Simulation summary

[r2SCAN+rVV10] (101) surface of α-cristobalite SiO2 with a single-silanol density of 4.9 nm⁻², N atom (in C6H16HfN2; bonded to 2 C and Hf; one of 2 alike) of the adsorbed product of the step O-Hf(NEtMe)3* + H → O-Hf(NEtMe)2* + HNEtMe (earlier: Hf(NEtMe)4 binds at O-H and loses NEtMe as HNEtMe), areal coverage of 0.61 per square nanometer (remark: the product may have lower forms): minimum bond distance r_min(N–C) = 1.45 Å, maximum bond distance r_max(N–C) = 1.46 Å, bond distance R(N–Hf) = 2.02 Å, vertical distance above the highest heavy atom of the adsorbate-free surface = 2.7 Å
[r2SCAN+rVV10] hydroxylated m-HfO2(001) at a bridging OH coverage of 7.6 nm⁻², N atom (in C6H18N3Sn; bonded to 2 C and Sn, and to Hf of the surface) of the adsorbed product of the step O-H* + Sn(NMe2)4 → O-Sn(NMe2)3* + HNMe2, areal coverage of 0.95 per square nanometer (remark: the product may have lower forms): minimum bond distance r_min(N–C) = 1.47 Å, maximum bond distance r_max(N–C) = 1.48 Å, bond distance R(N–Sn) = 2.14 Å, N–Hf bond length to the surface = 2.48 Å, vertical distance above the highest heavy atom of the adsorbate-free surface = 1.3 Å